DFT results

crystal; case; method; remark; result
NaCl-type MgO with 2 Be substituted for Mg per 16 formula units; one quasi-random cell, (111) film at -2% biaxial strain, space group P1, pseudocubic axes a ≤ b ≤ c; DFT-PBEsol; not checked against measurements; "lattice constant a 4.139 Å; lattice constant b 4.139 Å; lattice constant c 4.143 Å; volume per formula unit 17.74 Å³; largest deviation of a cell angle from 90° 1.0 degrees"
the reaction N2H4* + F* → NH2NH* + HF* on Mo(110) precovered with 10.7 F per nm²; 1.12 nm² cell; optB88-vdW//rev-vdW-DF2; "the same calculation in rev-vdW-DF2 missed its lab check on clean surfaces' barriers; the layer has a lower arrangement that the search missed; the layer rearranges into a higher form than its reference, and a lower one may exist"; energy of the transition state less that on the clean surface, both relative to the gas 0.27 eV